Na4PrPu3S8 [R-3m] by r²SCAN → abs(ms) on Pu (SOC, no 4f moments) 4.57 Bohr magnetons, total spin moment without the 4f contribution (with SOC) 14.54 μB per formula unit
C18H17FN2O [P-1] by r2SCAN+rVV10 → E_form -0.12 eV/atom
Y9AlSi3S21 [R3] by r2SCAN shifted to the HSE06 gap → direct optical absorption onset E_onset at 1 μm⁻¹ 3.49 eV, calculated absorption onset relative to the band gap 0.36 eV, direct optical absorption onset E_onset at 10 μm⁻¹ 3.91 eV, direct absorption coefficient at 589 nm 0.00 per μm, ideal solar conversion efficiency of a 0.5 micron thick PV cell without phonon-assisted absorption 1.5 %
ScNi2Ge [P63/mmc] by r²SCAN (remark: metallic, and in good metals electrons carry most of the heat) → carrier thermal conductivity LσT at 300 K calculated with PBEsol 49 W m⁻¹ K⁻¹, K/G 1.97, vl 5.92 km s⁻¹, S-wave velocity VS 3.26 km s⁻¹, mean sound velocity vm 3.63 km s⁻¹, Debye temperature 447 K, κ_min 1.2 W m⁻¹ K⁻¹